Simulation summary

CdHg3Zn2Se6 (No. 156), constrained to the CdHg3Zn2S6 lattice by DFT (r2SCAN) → calculated lowest direct band-gap energy E_dir 0.359 eV
Mg2Zn3O5 (Cm) by DFT (r2SCAN) (remark: doubtful) → hole eff. mass (directional harmonic avg.) 0.855 m₀